Simulation summary

ScTiPt [P-62m] was studied in PBEsol+DMFT, where its largest paramagnetic-state d-shell local moment at long times equals 0.186 μ_B, its largest instantaneous d-electron local moment equals 1.651 μ_B and its quasi-particle mass in units of the bare band mass equals 1.142. Within PBEsol+DMFT, the (110) face of ZnNiHfMg [F$\bar{4}$3m, No. 216] (4.4 Å film) is found to have a largest paramagnetic-state d-shell local moment at long times of 0.057 μ_B, a largest instantaneous d-electron local moment of 0.988 μ_B and a quasi-particle mass in units of the bare band mass of 1.081. NiMgO$_{3}$ [R$\bar{3}$, No. 148] was studied in PBEsol+DMFT, where its largest paramagnetic-state d-shell local moment at long times equals 0.000 μ_B and its largest instantaneous d-electron local moment equals 1.180 μ_B. Mo substituting for V (next to 6 N) in Zr4V2C3N3 [P3m1] (1 in 6) was studied in PBEsol+DMFT, where its largest paramagnetic-state d-shell local moment at long times equals 1.809 μ_B and its largest instantaneous d-electron local moment equals 2.304 μ_B.